DFT results

We ran CCSD(T)//PBE0-D3(BJ) on the gas-phase reaction SiH3(NEt2) → SiH3(NHEt) + C2H4 (remark: not checked against measurements) and found that its reaction enthalpy at 298 K is 69.0 kJ/mol.
We ran HSE06 on a-InGaZnO (In:Ga:Zn = 1:1:2) with one O atom replaced by N (3-fold O site, pre-defect distances 1.92/1.95 Å to Zn and 2.11 Å to In) (remark: a learned potential made the glass; not checked against measurements, and a related check on crystals missed; a single hole may be bound too weakly; one site in one model; includes a lasting rearrangement of the glass) and found that its transition level below conduction band (+1/0) is 0.18 eV and its transition level above valence band (+1/0) is 2.30 eV.
When the aqueous cleavage of the Si-Si bond of SiF-Si under the dimer of a nine-atom cage cut from Si(100) and capped with H (a cluster model of silicon) by water (pure water, 3 explicit water molecules added, direct reaction, no adduct formed) is calculated with r2SCAN-D4/SMD//B3LYP-D4 (remark: this method missed its lab check; a structure keeps a stray imaginary mode; the vibrations don't confirm a saddle), the Gibbs energy of the first transition state relative to the separated reactants (Si-O forms, Si-Si breaks and 2 H transfers, 25 °C) is 90.5 kJ/mol.
When a Hf atom (bonded to 6 O at 1.94 to 2.58 Å; 2.3 Å from the defect's centre; 1.0 Å into the monoclinic HfO2 from the interface) at an O vacancy (charge 0; 2.6 Å into the monoclinic HfO2 from the interface) in a stack of layer of (001)-oriented m-HfO2 with an amorphous SiO2 underlayer is calculated with HSE06 ΔSCF (remark: atoms' shifts narrowly missed their lab check; one small model of the interface; the frozen core made Hf's shifts 21% too large in test molecules), the core-level Hf 4f binding-energy shift (relative to the same atom without the defect) is -0.45 eV.
When a neutral Sr atom interacting with a neutral Ta atom in vacuum (lowest-energy electronic solution found, head-on encounter, energy as ECM) is calculated with scalar-relativistic CCSD(T) (remark: not checked against measurements; lacks spin-orbit coupling, which matters here), the distance of closest approach (at 10 eV) is 1.755 Å, the distance of closest approach (at 30 eV) is 1.485 Å and the distance of closest approach (at 100 eV) is 1.189 Å.
When polar orthorhombic (Pca21) HfO2 with Gd on 12.5% of the cation sites and compensating vacancies on 3.12% of the O sites ((001) film at 0% biaxial strain, one quasi-random Hf28Gd4O62 cell) is calculated with r2SCAN+rVV10, the density is 10.081 g/cm³ and the effective polar phonon frequency is 290 cm-1.
When Hf in place of one Al atom 4.7 Å below the Al-terminated θ-CuAl2(001) surface is calculated with BEEF-vdW on rescaled rev-vdW-DF2 geometries (remark: the same calculation in rev-vdW-DF2 missed its lab check on pure metals), the substitution energy (Hf taken from solid Hf, Al returned to solid Al) is -0.35 eV.
We ran r2SCAN+rVV10//rev-vdW-DF2 on the reaction Ni(cyclo[C(CHCH3)CHCHCHCH])(EtCp)* → Ni(EtCp)* + cyclo[C(CHCH3)CHCHCHCH]* on Al/Ni-terminated NiAl(110) (remark: the same calculation in rev-vdW-DF2 missed its lab check; no saddle, as the path falls straight to the products) and found that its energy of the proposed path's top above the adsorbed reactant is 0.26 eV.
When the reaction [C4H9O3P]H* + HfCl4 → [C4H9O3P]HfCl3* + HCl at a full inhibitor layer of butylphosphonic acid (bound by BuPO3H2 → PC4H10O3* + ½ H2; 5.6 per nm²), less one molecule per cell, on pristine (100) surface of TiN (1.78 nm² supercell) is calculated with r2SCAN+rVV10 (remark: an unconfirmed saddle), the reacting H-Cl distance at the transition state is 1.39 Å, the reacting Hf-O distance at the transition state is 2.06 Å, the reacting O-H distance at the transition state is 1.53 Å and the reacting Hf-Cl distance at the transition state is 2.67 Å.
We ran RPBE//r2SCAN+rVV10 on the reaction Ga* + Cl* + CH4(g) → Ga(CH3)* + HCl(g) at a top Ga atom (originally bonded to 3 N and 2 Cl) on GaN(0001), with three Cl for every four top Ga atoms (1.05 nm² surface cell) (remark: not checked against measurements; the polar slab has an unscreened field) and found that its reaction energy of the ligand's uptake is 1.26 eV.
We ran r2SCAN on an O atom (bonded to 2 In and 1 Ga; 3.74 Å from the defect) at an O vacancy (charge +2; the missing O was bonded to 1 In and 2 Ga; nearest metals Ga at 1.7 Å, Ga at 1.8 Å, In at 2.1 Å, Ga at 3.0 Å and Ga at 3.2 Å) in amorphous In-Ga oxide (In:Ga = 1:1) (remark: such values missed their lab check; a learned potential made the glass) and found that its quadrupole coupling C_Q of ¹⁷O is 3.73 MHz and its field-gradient asymmetry η is 0.85.
When electron-impact dissociative attachment of SiHFClI gas forming SiHClI and F⁻ is calculated with r2SCAN-D4//ωB97X-D3(BJ) (remark: not checked against measurements), the thermochemical threshold energy at 0 K is 3.02 eV.